Interstitial H next to interstitial H in monoclinic ZrO2 (space group P21/c) (charge -1, spin 1/2, about C1 symmetry, nucleus: Zr with 7 O at 2.11 to 2.29 Å and 1 H at 2.40 Å, with the most spin) was studied in DD-PBE0 on HSE06 geometries (remark: hardly checked against measurements for such a metal; this charge is never the stable one; much of the isotropic part may be the PAW potential's error; the isotropic part is numerically unsure by about 3 MHz; the orbital term is left out, and may be large; the isotropic part lacks core polarization), where its isotropic ⁹¹Zr hyperfine coupling a equals 69.7 MHz.
Ti on Hf's site in HfZrO4 (space group Pc) (polar orthorhombic phase, Hf and Zr in alternate (001) planes, charge -2, spin 1, about C1 symmetry, nucleus: Zr with 7 O at 2.05 to 2.34 Å, 3.38 Å from the atom with the most spin) was studied in DD-PBE0 on HSE06 geometries (remark: hardly checked against measurements for such a metal; the isotropic part is numerically unsure by about 3 MHz; the isotropic part lacks core polarization), where its isotropic ⁹¹Zr hyperfine coupling a equals 2.01 MHz.